Computed values

* pristine TiN(100) compared to amorphous Si3N4 bearing NH2 (4.3 nm⁻²) and NH (4.3 nm⁻²), initial uptake of (1-ethyl-1,4-cyclohexadiene)(ethylbenzene)ruthenium after the inhibitor bis(dimethylamino)dimethylsilane (100 Pa; a full layer wherever it stays), at 10 Pa precursor: transition-state theory on r2SCAN+rVV10 (no better than guessing on published processes) (remark: this method missed its lab check on sticking probabilities; first steps on ideal surfaces, not a film's selectivity; one patch of a glass that a learned potential made; the slab has a lower form; this approach missed its lab check on selectivity; uptake on Si3N4 is rough; uptake on TiN(100) is rough) log₁₀ of the uptake-rate ratio of TiN(100) to Si3N4 at 250 °C -9.4, log₁₀ of the uptake-rate ratio of TiN(100) to Si3N4 at 350 °C 6.2